Simulation summary

HSE06 hybrid DFT gives Na on Al's site in wurtzite AlN [P63mc] (remark: this charge state isn't settled) a r_min(Na–N), charge state q = +1 of 2.19 angstrom, a magnitude of the Na displacement from its lattice site for defect charge +1 of 0.11 angstrom, a r_min(Na–N), charge state q = -1 of 2.16 angstrom, a magnitude of the Na displacement from its lattice site for defect charge -1 of 0.04 angstrom, a r_min(Na–N), charge state q = -2 of 2.17 angstrom and a magnitude of the Na displacement from its lattice site for defect charge -2 of 0.01 angstrom.
r2SCAN+rVV10 predicts that sodium at an interstitial site in h-BN [P6_3/mmc] (remark: this charge state isn't settled) has a r_min(Na–N), charge state q = 0 of 2.30 angstrom.
r2SCAN meta-GGA predicts that sodium at an interstitial site in ordered Ga0.125Al0.875N [Cm] (ordered alloy) (remark: this charge state isn't settled) has a r_min(Na–N), charge state q = -1 of 2.21 angstrom.
HSE06 hybrid DFT predicts that Na on Si's site in alpha-Si3N4 [P31c] (on the 6c site with 4 N neighbours at a mean 1.74 Å) (remark: this charge state isn't settled) has a r_min(Na–N), charge state q = +3 of 2.33 angstrom, a magnitude of the Na displacement from its lattice site for defect charge +3 of 2.79 angstrom, a r_min(Na–N), charge state q = 0 of 2.28 angstrom, a magnitude of the Na displacement from its lattice site for defect charge 0 of 2.14 angstrom, a r_min(Na–N), charge state q = -1 of 2.25 angstrom and a magnitude of the Na displacement from its lattice site for defect charge -1 of 1.96 angstrom.
r2SCAN meta-GGA gives a sodium-on-boron substitution in Al7BN8 [Cm] (ordered alloy) (remark: this charge state isn't settled) a r_min(Na–N), charge state q = +1 of 2.24 angstrom and a magnitude of the Na displacement from its lattice site for defect charge +1 of 0.19 angstrom.